| Compound | System | Method | Remark | Core-level C 1s binding energy (from the vacuum level of the adsorbate-free surface, calibrated to one measured line) [eV] |
|---|---|---|---|---|
| dried amorphous SiO2, with strained, exposed Si and 1.4 free OH per nm² | C atom (in C11H13Hf; bonded to H, 2 C and Hf; one of 10 alike) of reacted HfCp2Me2 (split into C11H13Hf (on O) and CH3 (on Si)), coverage 0.69 per nm² | HSE06 ΔSCF on r2SCAN+rVV10 geometries | its lab check passed, but had no case like this; one small patch, and a learned potential made the glass; the surface is metastable, as it has a lower form; other products may be lower | 290.32 |